First-principles data

Crystal & Space group & System & Theory & Electron affinity χ [eV] \\
\hline
InAl2As3 & P3m1 & (11-20) surface, 8.3 Å film & optB86b-vdW & 4.15 \\